Computed values

| Crystal | Space group | System | Theory | Result | lab value |
|---|---|---|---|---|---|
| PdGe7V16O48 | P-1 | - | r2SCAN+U | bulk modulus B 188 GPa | - |
| eta-AuSn4 | Ccce, No. 68 | - | r2SCAN | formation energy from the elements 0.03 eV/atom | AuSn4 (η, Aea2): formation enthalpy = -0.0802 eV/atom (273 K) |
| Zr3O3N2 | P-1, No. 2 | temperature: 1200 | PET-MAD corrected by r2SCAN, by classical dynamics at 300 K | coefficient of linear thermal expansion (CLTE) at 300 K from MD simulations using a DFT-corrected machine-learning potential 7.5 10⁻⁶/K | - |
| MgAl2SiN4 | I-42m, No. 121 | Na at an interstitial site | the study of a defect (r2SCAN, against HSE06's band edges) | energy of formation of the defect with the Fermi energy at the gap centre, in the growth limit that favours it 4.47 eV; formation energy of interstitial Na at mid-gap, referenced to elemental Na 4.47 eV | - |
| NiGeO3 | R-3 | (0001) surface, slab: large | the study of adsorption in HSE06+D4 (starting from r2SCAN's structures) | ΔE_ads(CO) at the HSE06-D4 level -0.55 eV | - |
| PtAu2Se4 | P2/m, No. 10 | - | r2SCAN+D4 | net magnetic moment μ 0.00 Bohr magnetons per atom | - |
| Pt2Cu5 | C2/m, No. 12 | - | r2SCAN | formation energy from the elements -0.13 eV/atom | - |
| MoRe2As7 | Cmce, No. 64 | - | HSE06 | calculated energy band gap 1.33 eV | - |